HSE run on sodium aurate (C2/m, No. 12) finished: calculated band gap = 2.98 eV
r²SCAN run on BiCaLiN2 (Pmmm, No. 47) finished: formation energy = -0.46 eV/atom
HSE run on Mg3BeGa4Mo3O16 (P63mc), no spin finished: volume = 10.3 Å³/atom
r²SCAN run on Au3Cu3Nb2Te8 (R3m, No. 160) finished: density = 7.20 g/cm³, energy above competing phases = 1 meV/atom, cohesive energy = 3.64 eV/atom